the transition state of the gas-phase reaction MoOF4 + Si(NH2)(OSiH3)3 → Mo(OSi(OSiH3)3)(NH2)F4 (singlet path; second reactant: a molecular model of an amino group on oxide; surface modeled: silicon oxynitride) was studied in ωB97X-D3(BJ), where its Si-N distance (breaking bond) equals 2.27 Å, its Si-N Mayer bond order (breaking bond) equals 0.42, its Mo-N distance (forming bond) equals 2.02 Å, its Mo-N Mayer bond order (forming bond) equals 0.98, its Si-O distance (forming bond) equals 1.73 Å and its Si-O Mayer bond order (forming bond) equals 0.79. Within DD-PBE0 on HSE06 geometries, a C dopant on an O site (C$_{O}$) in monoclinic ZrO$_2$ (charge +2, spin 1, on the O site with 3 Zr at a mean 2.09 Å, about C1 symmetry, nucleus: O with 4 Zr at 2.15 to 2.28 Å, 2.67 Å from the atom with the most spin) (remark: this charge is never the stable one; the ground state is unsure) is found to have an isotropic ¹⁷O hyperfine coupling a of -6.61 MHz, an axial ¹⁷O hyperfine coupling b (A∥ = a + 2b) of -2.44 MHz, a quadrupole coupling eQVzz/h of ¹⁷O of -0.53 MHz and a net spin on the atom (in its Voronoi cell) of 0.040 electrons. Within B2GP-PLYP-D3(BJ)//ωB97X-D3(BJ), gaseous TiEtCl (name: chloro(ethyl)titanium) (remark: not checked against measurements; a ground state's spin is unsure) is found to have an adiabatic electron affinity (the anion is rearranged) of 0.60 eV and an anion vertical detachment energy (the anion is rearranged) of 0.81 eV. A Zn atom (neighbours O at 1.92, 2.02, 2.02 and 2.10 Å; nearest metal Zn at 2.79 Å; 4.15 Å from the defect) at interstitial H (charge 0; as H on metal; nearest metals Zn at 1.7 Å, Ga at 2.4 Å, Zn at 2.5 Å, Ga at 2.8 Å and In at 3.0 Å) in InGaZnO$_4$ quenched into the amorphous state at 270 K ps⁻¹ was studied in DFT-r2SCAN (remark: a learned potential made the glass; the structure isn't a minimum in HSE06; this form is never the stable one in HSE06), where its net s spin on the atom (in its PAW sphere) equals -0.001 electrons, its net p spin on the atom (in its PAW sphere) equals 0.002 electrons and its net d spin on the atom (in its PAW sphere) equals 0.006 electrons. CH$_2$CH_ad → CH$_2$C_ad + H_ad on IrSi (011) (Si-terminated, axes b < a < c) was studied in r²SCAN+rVV10//rev-vdW-DF2 (remark: not checked against measurements), where its reaction energy (each species adsorbed separately) equals 0.52 eV. the Σ53 (6-41)[11-2] symmetric tilt grain boundary in CsCl-type RuAl was studied in DFT-r2SCAN, where its radius of the largest interstitial hole, to the nearest nucleus equals 2.25 Å. Within transition-state theory on optB88-vdW//r²SCAN+rVV10, MoF6 adsorbed on a full inhibitor layer of 3-hexyne (bound by hexyne → C6H9* + ½ H2; 2.8 per nm²) on TiN (100), bare (1.78 nm² slab cell, gas phase at 10 Pa) (remark: not checked against measurements; its electronic state is in doubt; with estimated vibrations) is found to have a log10 of the equilibrium fractional coverage by the intact molecule, ignoring reactions (400 °C) of 0.0. Within B3LYP-D4/C-PCM with 12 explicit outer waters, aqueous [Pb(H2O)6]²⁺ (pentagonal pyramidal, singlet) is found to have a mean bond length from Pb to water of 2.663 Å, a number of hydrogen bonds donated to the outer waters of 11 and a number of hydrogen bonds accepted from the outer waters of 6. A W dopant on a C site (W$_{C}$) in 4H-SiC (polytype 4H, h site of the C sublattice, uncharged, W relaxed off-center like a vacancy-adjacent interstitial, mean over directions) was studied in PBEsol (partly with r²SCAN force constants) + T-matrix and Boltzmann transport (remark: the same calculation in r2SCAN missed its lab check; rough, as it's largely extrapolated to long waves; from a small supercell, whose images affect the defect strongly), where its lattice thermal conductivity at 300 K (1e21 defects/cm³) equals 28.2 W/(m K). Within ωB97X-D3(BJ), gaseous Hf(SiH3)Cl3⁺ (doublet, cation of: trichloro(silyl)hafnium) is found to have a zero-point energy of 0.725 eV, a lowest harmonic wavenumber of 34 cm-1 and a highest harmonic wavenumber of 2319 cm-1. Within PBEsol on HSE06 geometries, an O vacancy with added 2 H (charge 0; 0.3 Å into the amorphous SiO2 from the interface; nearest its centre are O at 1.8 Å, H at 2.0 Å and O at 2.2 Å) in a stack of interface model of monoclinic HfO$_2$(001) on a-SiO$_2$ (remark: atoms' shifts narrowly missed their lab check; one small model of the interface; atoms move off their sites) is found to have an initial-state O 1s binding-energy shift caused by the defect (one atom 2.8 Å from the defect's centre) of 0.00 eV, an initial-state Hf 4f binding-energy shift caused by the defect (one atom 2.8 Å from the defect's centre) of -0.27 eV, an initial-state O 1s binding-energy shift caused by the defect (one atom 2.9 Å from the defect's centre) of 0.04 eV, an initial-state Hf 4f binding-energy shift caused by the defect (one atom 3.3 Å from the defect's centre) of -0.09 eV, an initial-state O 1s binding-energy shift caused by the defect (one atom 3.7 Å from the defect's centre) of 1.38 eV and an initial-state O 1s binding-energy shift caused by the defect (one atom 4.0 Å from the defect's centre) of -0.28 eV. a 3-atom Ti cluster on Ru(0001), with a full layer of H in fcc hollows (putative ground state, reactive adsorption included) was studied in RPBE (remark: the same calculation in r2SCAN+rVV10 missed its lab check; it reacts with the surface, and a lower structure may well be missing), where its binding energy per atom against isolated adatoms (positive if bound) equals 0.54 eV, its energy per atom relative to the bulk metal equals -0.41 eV and its binding energy per atom against free atoms (positive if bound) equals 5.23 eV. Within DFT-r2SCAN, θ-CuAl$_2$ with Cl substituted on Al sites at the (101)[010] symmetric tilt grain boundary (substitutional at an Al site 0.3 Å from the GB plane, one solute per 0.92 nm²) (remark: not checked against measurements; a lower structure of the clean boundary exists; the solute relaxes over 1 Å off that site) is found to have a segregation energy from a substitutional site in bulk CuAl2 (negative if bound) of -0.52 eV. splitting of chemisorbed SiFI3 into adsorbed SiI3 and a fluorine adatom on Si-terminated MoSi2(112) with the tetragonal structure was studied in RPBE//rev-vdW-DF2 (remark: the path may rise further; a lower path, on which other bonds change too, may exist; the barrier may be far too high, as the path may not begin at the reactant's lowest pose; only an estimate, as no saddle converged), where its energy of the transition state relative to the gas-phase reactant equals 1.15 eV. Within r²SCAN+rVV10//rev-vdW-DF2, CH$_3$CHCH adsorbed on Al-terminated γ-TiAl(110) (remark: the same calculation in rev-vdW-DF2 missed its lab check; the slab's lower magnetic state isn't used) is found to have a formation energy (against CH4(g) and H2(g)) of 2.73 eV. the aqueous cleavage of the Si-F bond of SiH2(SiH3)-F (a cluster model of silicon after a halogen's etch) by water (helped by HF) (3 further explicit waters, etchant at 1 mol/L, associative path) was studied in LC-ωPBE-D3(BJ)/SMD//B3LYP-D4 (remark: this method missed its lab check; the change with temperature is unreliable), where its log10 of the Eyring rate per bond in s⁻¹ (80 °C, 1 mol/L of etchant) equals 3.0. a neutral S atom interacting with a neutral Co atom in vacuum (lowest-lying state found, central collision (b = 0), energy in the centre-of-mass frame) was studied in scalar-relativistic MP2 (remark: not checked against measurements; far from CCSD(T), as second order isn't enough), where its distance of closest approach (at 30 eV) equals 1.103 Å. Within r²SCAN+rVV10, the reaction Si-O + HF → Si-F + H-O of one molecule with one Si-O bond in organosilicate glass (SiCOH) in porous form (methyl:Si = 2:3, cell formula Si$_{27}$C$_{18}$O$_{45}$H$_{54}$) (product of the attack on Si with 3 O and 1 C neighbours, at one 1.62 Å bond chosen for a low-lying transition state, the departing O joined to 2 Si at 136° to the bond) (remark: the glass is a bond-switching model) is found to have a Bader charge of the attacked Si of 3.15 e, a Bader charge of the leaving O of -1.48 e, a Bader charge of the molecule's F of -0.86 e and a Bader charge of the transferred H of 0.66 e. Within RPBE//rev-vdW-DF2, *CH$_4$ → *CH$_3$ + *H over Pt(111) is found to have an energy of the transition state relative to the gas-phase reactant of 1.09 eV. Within DFT-r2SCAN, an O atom (bonded to 3 Ga; 2.67 Å from the defect) at an O vacancy holding one H (charge +1; as H on metal; the missing O was bonded to 3 Ga; nearest metals Ga at 1.8 Å, Ga at 1.8 Å, Ga at 2.6 Å, Ga at 3.1 Å and Ga at 3.4 Å) in amorphous Ga2O3 (remark: such values missed their lab check; a learned potential made the glass) is found to have a quadrupole coupling C_Q of ¹⁷O of 5.70 MHz and a field-gradient asymmetry η of 0.51. The reaction SiH3CH3(g) → SiH2CH3* + H* (dissociative adsorption) at the two atoms of one dimer (bare Si and bare Si) on clean Si(001)-2×1 with a single Ga atom immediately beneath the site (2.36 nm² simulation cell) was studied in r²SCAN+rVV10, where its length of the new Si-Si bond in the product equals 2.34 Å and its length of the new H-Si bond in the product equals 1.49 Å. Within a collision-limit estimate on ωB97M(2)//PBE0-D3(BJ), the gas-phase reaction MnCp(CO)2(OH2) → MnCp(CO)2 + H2O (remark: not checked against measurements; far from the other functionals; a ground state's spin is unsure) is found to have a log10 of an upper bound on the high-pressure rate constant in s⁻¹ (200 °C) of 3.7, a log10 of an upper bound on the high-pressure rate constant in s⁻¹ (300 °C) of 6.2 and a log10 of an upper bound on the high-pressure rate constant in s⁻¹ (400 °C) of 8.0. Substitutional H (H$_{C}$) in diamond (C) (1 × 10²⁰ defects per cm³ in the -1 charge state, 2 unpaired spins each, hydrogen displaced from the lattice site on relaxation, excluding scattering by free carriers) was studied in r²SCAN + T-matrix and Boltzmann transport (remark: this method missed its lab check on dopants that give free carriers; leaves out scattering by the defect's spin or reorientation), where its mean phonon-defect scattering rate (4 THz) equals 0.38 ns⁻¹, its mean phonon-defect scattering rate (6 THz) equals 2.0 ns⁻¹, its mean phonon-defect scattering rate (8 THz) equals 7.2 ns⁻¹, its mean phonon-defect scattering rate (12 THz) equals 59 ns⁻¹, its mean phonon-defect scattering rate (16 THz) equals 170 ns⁻¹ and its mean phonon-defect scattering rate (24 THz) equals 110 ns⁻¹. Within LAK on r²SCAN geometries, an O atom (bonded to 2 In and 1 Ga; to 3 In and 1 Ga without the defect; 3.71 Å from the defect) at interstitial H (charge +1; as a hydroxyl; nearest metals Zn at 2.4 Å, In at 2.5 Å, Zn at 2.6 Å, In at 2.7 Å and Ga at 3.0 Å) in amorphous In-Ga-Zn oxide (In:Ga:Zn = 4:2:3) (remark: such values missed their lab check; a learned potential made the glass) is found to have a quadrupole coupling C_Q of ¹⁷O of 3.52 MHz. A Mo dopant on an Al site (Mo$_{Al}$) in AlN was studied in DFT-r2SCAN (remark: this charge state isn't settled), where its distance from the Mo atom to its nearest neighbour, N (charge 0) equals 2.05 Å and its displacement of the Mo atom from the lattice site (charge 0) equals 0.16 Å. Within B2GP-PLYP-D3(BJ)//ωB97X-D3(BJ), Os⁻ production from gas-phase OsO by electron attachment with O atom loss (remark: not checked against measurements; a ground state's spin is unsure; lacks the spin-orbit correction) is found to have a thermochemical threshold energy at 0 K of 4.28 eV. GaAs (F-43m) with Mg replacing 1.56% of the Ga atoms (3.4×10²⁰ cm⁻³) (periodically doped with neutral impurities, r2SCAN cell parameters from before doping) was studied in DFT-r2SCAN (remark: not checked against measurements), where its change from spin-orbit coupling in the Fermi level's depth in the band (undoped host with as many holes in rigid bands) equals 0.086 eV. Within PBEsol + Boltzmann transport with a constant relaxation time, Mo3S3Br (R-3) (r2SCAN structure) (remark: the same calculation in r2SCAN missed its lab check on Hall coefficients for a constant mean free path; a component's sign depends on the scattering that is assumed) is found to have an ordinary weak-field Hall coefficient at 295 K (negative if electron-like) (field along a) of 3.93 ×10⁻¹⁰ m³/C, an ordinary weak-field Hall coefficient at 295 K (negative if electron-like) (field along c) of 2.55 ×10⁻¹⁰ m³/C and an ordinary weak-field Hall coefficient at 295 K (negative if electron-like) (averaged over directions) of 3.47 ×10⁻¹⁰ m³/C. Intact adsorbed MeOH on a-HfO$_2$ (6.7 OH/nm²) (coverage = 0.84/nm2) was studied in r²SCAN on r²SCAN+rVV10 geometries (remark: one small patch, and a learned potential made the glass), where its shift of the vacuum level by the adsorbate (relative to the adsorbate-free surface) equals -0.29 eV. Within HSE06 on r²SCAN+rVV10 geometries, vacancy-compensated Be-doped zinc-blende Al$_{0.75}$Sc$_{0.25}$N (12.5% of cation sites substituted, 4.17% of N sites vacant) (zero stress, one Al$_{30}$Sc$_{12}$Be$_6$N$_{46}$ special quasirandom structure (SQS)) (remark: not checked against measurements) is found to have a highest filled level relative to the wurtzite phase's (aligned at the anions) of -0.12 eV and a lowest empty level relative to the wurtzite phase's (aligned at the anions) of -0.56 eV. the O-site Cl dopant in amorphous InGaZnO (In/Ga/Zn = 1/3/6) (O site originally coordinated by Ga (1.84 Å) and three Zn (1.99, 2.01, 2.07 Å), E$_F$ at the CBM, referenced to ½Cl$_2$ and ½O$_2$) was studied in HISS (remark: a learned potential made the glass; not checked against measurements; one site in one model), where its formation energy (charge +1) equals 2.33 eV and its formation energy (charge -1) equals 3.06 eV. Within r²SCAN ΔSCF on r²SCAN+rVV10 geometries, a Si atom (in F2Si; bonded to 2 F, and to 2 Si of the surface) of reacted SiF2 (inserted into a surface Si-Si bond) on Si(100)-(2×1):H with H–Si–Si–H dimers (coverage = 0.85/nm2) (remark: its lab check passed, but had no case like this; other products may be lower) is found to have a core-level Si 2p3/2 binding energy (from the vacuum level of the adsorbate-free surface, calibrated to one measured line) of 106.29 eV, a core-level Si 2p3/2 binding-energy shift (relative to the substrate's own line) of 2.44 eV, an initial-state part of the Si 2p3/2 shift (relative to the substrate's own line) of 1.36 eV and a final-state (screening) part of the Si 2p3/2 shift (relative to the substrate's own line) of 1.08 eV.